Simulation summary

Formula & Symmetry & Method & Net magnetic moment [μB/atom] \\
\hline
Th2N2Se & No. 164 & r2SCAN & 0.00 \\
alpha-zinc phosphide & - & r2SCAN & 0.00 \\